* a shorted capacitor of polar (Pca21) Hf0.5Zr0.5O2 (001) between RuAl(110) electrodes, 8 cation planes thick, ordered alloy, CsCl-type RuAl strained to fit the film, abrupt single-domain model, polarization counted from cubic fluorite, with 1/2 O added for each outermost cation at its top interface, polarized toward the top interface, at the interface that the polarization points toward: r2SCAN+rVV10 (remark: not checked against measurements; the film reconstructed here) O(film)–Al(electrode) contacts per unit interface area 7.6 per nm², min. contact length (film O to electrode Al) 1.79 Å, mean separation of film O and electrode Al atoms in contact across the interface 1.86 Å, O(film)–Ru(electrode) contacts per unit interface area 11.4 per nm², min. contact length (film O to electrode Ru) 2.16 Å, mean separation of film O and electrode Ru atoms in contact across the interface 2.25 Å
* shorted capacitor of polar (Pca21) Hf0.5Zr0.5O2 (001) on Ti-ended TiN(111) and under RuAl(110), 8 cation planes thick, ordered alloy, rock-salt TiN and CsCl-type RuAl strained to fit the film, abrupt single-domain model, polarization counted from cubic fluorite, polarized away from the top interface, at the interface that the polarization points away from: r2SCAN+rVV10 (remark: not checked against measurements; the film became distorted at an interface) O(film)–Al(electrode) contacts per unit interface area 7.6 per nm², min. contact length (film O to electrode Al) 1.83 Å, mean separation of film O and electrode Al atoms in contact across the interface 1.87 Å, O(film)–Ru(electrode) contacts per unit interface area 11.4 per nm², min. contact length (film O to electrode Ru) 2.13 Å, mean separation of film O and electrode Ru atoms in contact across the interface 2.23 Å